DFT results

At the rev-vdW-DF2 level, scandium substituting for tantalum (site 1 of 2) in ordered Ta$_{0.75}$Nb$_{0.25}$W in No. 47 (Sc doping level: 16.7%) shows a DOS near E$_{F}$ (about ±0.4 eV) of 0.885 states/eV per atom.

According to PBEsol, the (11$\bar{2}$0) surface of ordered Hf$_{0.5}$Ti$_{0.5}$N in No. 166 (d$_{slab}$ = 9.3 Å) has a DOS near E$_{F}$ (about ±0.2 eV) of 0.410 states/eV per atom.